Simulation summary

Si on Ta's site in amorphous Ta39Al14N47, mean over sites
functional: DFT (r2SCAN)
remark: not checked against measurements; a learned potential made the glass; some hops don't start from their lowest state; only 2 sites gave a value; sites were chosen for an easy hop of the host's atom
vacancy binding energy, E<sub>b</sub>, with a neighbouring Ta vacancy (positive if attractive): 0.15 eV
vacancy-mechanism activation energy referenced to Ta self-diffusion, ΔE<sub>m</sub> − E<sub>b</sub> with E<sub>b</sub> positive for attraction: -0.64 eV